## K2PtU3O12 (space group R-3m)
r2SCAN results
electronic band gap at the r2SCAN level without SOC: 1.45 eV

## Li2AgScI6 (lithium silver scandium iodide) (space group R3)
r2SCAN results
electronic band gap at the r2SCAN level without SOC: 2.21 eV

## intermetallic Rb4Mg2PbSn (space group Amm2)
r2SCAN results
electronic band gap at the r2SCAN level without SOC: 0.25 eV

## Rb7O2Cl3 (space group I4/mmm)
r2SCAN results
electronic band gap at the r2SCAN level without SOC: 0.90 eV

## LaSb3O9 (space group Cmcm)
r2SCAN results
electronic band gap at the r2SCAN level without SOC: 2.45 eV

## B3AsO6 (space group C2/c)
r2SCAN results
electronic band gap at the r2SCAN level without SOC: 4.59 eV

## GaK2SbBr6 (space group R3)
r2SCAN results
electronic band gap at the r2SCAN level without SOC: 1.09 eV

## BiSe2 (bismuth selenide) (space group C2/m)
r2SCAN results
electronic band gap at the r2SCAN level without SOC: 0.80 eV